DFT results

Rh₃LuB₂ in #191, single-crystalline, specularity parameter p = 0, average over crystal orientations | PBEsol + a Boltzmann size-effect model (remark: not checked against measurements; its bulk resistivity comes from a calculation that missed its lab check) | ρ_film (5 nm, 295 K): 89.5 uOhm cm | ρ_film (10 nm, 295 K): 73.9 uOhm cm | ρ_film (20 nm, 295 K): 66.0 uOhm cm | ρ_film (50 nm, 295 K): 61.5 uOhm cm
a-HfO₂/a-InGaZnO₄ stack, Ga atom (bonded to 3 O at 1.80 to 1.82 Å and 1 F at 1.88 Å; bonded to the added F; 3.3 Å into the amorphous InGaZnO4 from the interface) at an O vacancy with added F (charge +1; 2.6 Å into the amorphous InGaZnO4 from the interface) in a stack | r2SCAN ΔSCF on HSE06 geometries (remark: atoms' shifts narrowly missed their lab check; one small model of the interface; includes a wider rearrangement of the stack) | EB − ⟨EB⟩ for Ga 2p (average taken inside the amorphous InGaZnO₄ without the defect): 0.77 eV
Ru (ruthenium metal) in #194, uniaxial deformation normal to the (0001) planes, Poisson effect suppressed | RPBE | true stress at 1.2% tensile strain: 6.91 GPa | true stress at 3% tensile strain: 16.1 GPa | true stress at 6% tensile strain: 28.5 GPa
α-quartz silicon dioxide, H–Mg complex (Hᵢ–Mg_Si), charge 0, spin 1/2, about C1 symmetry, nucleus: O with 2 Si at 1.61 to 1.62 Å, 5.06 Å from the atom with the most spin | PBEsol on HSE06 geometries | isotropic ¹⁷O hyperfine constant A_iso: -4.76 MHz | ¹⁷O dipolar hyperfine coupling T (A∥ = a_iso + 2T): -8.76 MHz | ¹⁷O CQ: -4.74 MHz | spin density integrated over the atom's Voronoi cell: 0.052 electrons
aqueous cleavage of the Si-N bond of Si(OH)2-NH in the ring Si(OH)2NH(SiH2NH)2 (a cluster model of silicon nitride) by HF with H3O⁺, extra explicit H2O: 3, etchant: 1 mol/L, preassociated, mechanism: associative, path: alternative to lowest found | PBE0-D3(BJ)/SMD//B3LYP-D4 (remark: this method missed its lab check; rough, as a constrained structure stands in for a saddle; ωB97M-V's Si-N barriers are far below those from measured etch rates) | largest free energy barrier at 25 °C measured from the reactants or any preceding minimum: 25.5 kJ mol⁻¹
β-Si₃N₄(0001) with NH₂ and NH coverages of 6.0 and 6.0 nm⁻², band of the N-H stretch of NH bonded to two Si (the lower in wavenumber of 2 such; one mode per cell) at the reacting site after the step N-H* + Hf(OMe)4 → N-Hf(OMe)3* + MeOH, 1.5 nm² supercell | DFT (PBEsol) (remark: not checked against measurements; the product may have lower forms) | IR intensity per cell with the field normal to the surface: 9.3 km/mol
low-density a-InGaZnO₄ (ρ = 5.53 g/cm³), O atom (bonded to 2 In and 1 Zn at 1.89 to 2.11 Å), quenched structure 8, no defects | r2SCAN with semicore states (remark: such values missed their lab check; a learned potential made the glass) | nuclear quadrupole coupling constant C_Q of ¹⁷O: 4.11 MHz
interstitial fluorine in amorphous indium gallium zinc oxide (In:Ga:Zn = 10:1:1), fluoride site at q = -1, bond lengths F–Zn 1.98 Å, F–In 2.22 and 2.54 Å, Fermi level at the CBM, relative to ½F₂ | DD-PBE0 (remark: a learned potential made the glass; not checked against measurements; one site in one model) | E_form, charge state -1: -3.29 eV